* amorphous InGaZnO4 with a low mass density of 4.75 g cm⁻³, In atom (bonded to 4 O and 1 H; to 4 O without the defect; 2.28 Å from the defect) at interstitial H (charge -1; as H on metal; nearest metals Ga at 1.6 Å, In at 2.3 Å, Zn at 2.7 Å, Ga at 3.0 Å and Ga at 3.0 Å): DFT-r2SCAN (remark: such values missed their lab check, which had only other elements; a learned potential made the glass; usually not the lowest form at this charge; includes a lasting rearrangement of the glass) ¹¹⁵In C_Q 258 MHz, electric-field-gradient (EFG) asymmetry η 0.39